DFT results

CdAlGaS4 [I-4] by LDA -> directional harmonic mean hole mass ⟨1/m_h*⟩⁻¹ 0.463 mₑ, ΔH_mix relative to CdGa2S4 (I-4) and CdAl2S4 (I-4) 0.544 meV/atom
Na4ClF3 [Pm-3m] by PBEsol -> bulk modulus K 37 GPa